Calculated properties

[DFT (r2SCAN)] amorphous InGaZnO4 of low density (4.75 g/cm³), Ga atom (bonded to 4 O; 3.06 Å from the defect) at interstitial H (charge -1; as a hydroxyl; nearest metals Ga at 2.4 Å, In at 2.5 Å, In at 2.6 Å, In at 2.8 Å and Ga at 3.0 Å) (remark: such values missed their lab check; a learned potential made the glass; it may ionize in a larger cell; metals trap two of the electrons, and in HSE06 such forms are almost never as stable as charge +1): ⁷¹Ga quadrupolar coupling constant C_Q = 16.8 MHz, electric field gradient asymmetry parameter = 0.75
[DFT (r2SCAN)] amorphous InGaO_x (In/Ga = 1/5), Ga atom (bonded to 5 O at 1.88 to 1.98 Å), defect-free quenched configuration #1 (remark: such values missed their lab check; a learned potential made the glass): ⁷¹Ga quadrupolar coupling constant C_Q = -16.4 MHz, electric field gradient asymmetry parameter = 0.64